At the PET-OMat-S (machine-learned potential) level, a neutral vacancy on the nitrogen sublattice (site 5 of 7) in monoclinic Sc₄Al₃N₇ [Cm, #8] (42-atom cell, chemical potentials of the pure elements) shows a defect formation energy of 3.79 eV. According to optB88-vdW, a neutral titanium antisite on the rhodium site in rhombohedral Ti₄Rh₃ [R3̄, #148] (Rh-rich environment, 28 atoms per supercell) (remark: doubtful: it includes the strain energy of another functional's geometry) has a defect formation energy of 2.35 eV. According to DFT (r2SCAN), a neutral Au vacancy (site 2 of 5) in MnAu12Ag3 [P4/mmm] (32-atom cell, from the pure elements) has a defect formation energy of 0.68 eV. According to optB88-vdW, a neutral vacancy on the carbon sublattice in trigonal Nb₂MoCN₂ [P3m1, #156] (24-atom cell, chemical potentials of the pure elements) (remark: doubtful: it includes the strain energy of another functional's geometry) has a defect formation energy of 2.70 eV. According to r²SCAN+SOC, a neutral palladium antisite on the gold site (site 2 of 2) in hexagonal PdAu₆Sn [P6̄m2, #187] (24-atom cell, chemical potentials of the pure elements) (remark: doubtful: it includes the strain energy of another functional's geometry) has a defect formation energy of -0.43 eV. At the OFR2 level, a neutral Ar interstitial in Y2Pd5Si2 [P4/mmm] (36-atom cell, from the pure elements) (remark: doubtful: it includes the strain energy of another functional's geometry) shows a defect formation energy of 7.19 eV. According to SevenNet-l3i5 (machine-learned potential), a neutral C interstitial in Fe2Ge3 [P-4c2] (40-atom cell, Ge-rich) has a defect formation energy of 2.46 eV. According to rev-vdW-DF2, the neutral bismuth self-interstitial in triclinic BiSb₅Se₆Te₃ [P1, #1] (30-atom cell, chemical potentials of the pure elements) (remark: doubtful: it includes the strain energy of another functional's geometry) has a defect formation energy of 1.99 eV. According to r²SCAN+SOC, a neutral niobium antisite on the nickel site (site 3 of 3) in hexagonal NbNi₇ [P6̄m2, #187] (Nb-rich environment, 24 atoms per supercell) (remark: doubtful: it includes the strain energy of another functional's geometry) has a defect formation energy of 0.25 eV. At the PET-MAD-S 1.6 (machine-learned potential) level, a neutral scandium antisite on the hafnium site (site 1 of 3) in monoclinic ScHf₅N₆ [C2/m, #12] (36-atom cell, chemical potentials of the pure elements) shows a defect formation energy of -0.98 eV. At the DFT (r2SCAN) level, a neutral vacancy on the palladium sublattice (site 3 of 5) in tetragonal VPd₁₄Ga [P4/mmm, #123] (32-atom cell, chemical potentials of the pure elements) shows a defect formation energy of 1.36 eV. At the DFT (r2SCAN) level, a neutral zinc antisite on the scandium site (next to 3 Sc, 1 Y and 12 Zn) in trigonal YSc₃Zn₈ [P3m1, #156] (36-atom cell, chemical potentials of the pure elements) shows a defect formation energy of 0.74 eV. At the DFT (r2SCAN) level, a neutral zinc antisite on the cobalt site in cubic RhCoZnAl [F4̄3m, #216] (32-atom cell, chemical potentials of the pure elements) shows a defect formation energy of -0.02 eV. At the hybrid DFT (HSE06) level, a neutral tungsten antisite on the molybdenum site (next to 4 Mo and 4 W) in orthorhombic ordered W₀.₆₂₅Mo₀.₃₇₅ [Pmm2, #25] (W-rich environment, 32 atoms per supercell) (remark: doubtful: it includes the strain energy of another functional's geometry) shows a defect formation energy of -0.02 eV. At the DFT (PBEsol) level, a neutral Sb-on-Ag antisite in Cs3KAg2Sb2 [Pm] (32-atom cell, from the pure elements) shows a defect formation energy of 0.22 eV. According to PET-MAD-S 1.6 (machine-learned potential), a neutral vacancy on the indium sublattice in rock-salt InAs [Fm3̄m, #225] (As-rich environment, 32 atoms per supercell) has a defect formation energy of 1.55 eV.